Q: What does PBEsol on HSE06 geometries give for C on N's site next to C on N's site in wurtzite AlN in P63mc (charge +1, spin 1/2, about Cs symmetry, nucleus: Al with 3 N at 1.87 to 1.90 Å and 1 C at 2.04 Å, 2.04 Å from the atom with the most spin, mean of 2 alike) (remark: this charge is never the stable one; the isotropic part lacks core polarization)?
A: The a_iso(²⁷Al) is 63.6 MHz and the ²⁷Al dipolar hyperfine coupling b (A∥ = a_iso + 2b) is 9.50 MHz.

Q: What does HSE06 give for substitutional hafnium on the aluminum site next to substitutional nitrogen on the oxygen site (HfAl–NO) in theta-Al₂O₃ (charge -1, spin 1/2, on the Al site with 6 O at a mean 1.93 Å and the O site with 4 Al at a mean 1.93 Å, about Cs symmetry, nucleus: Al with 6 O at 1.80 to 1.97 Å, 3.06 Å from the atom with the most spin, mean of 2 alike) (remark: the isotropic part lacks core polarization)?
A: The a_iso(²⁷Al) is 61.8 MHz and the ²⁷Al dipolar hyperfine coupling b (A∥ = a_iso + 2b) is 1.74 MHz.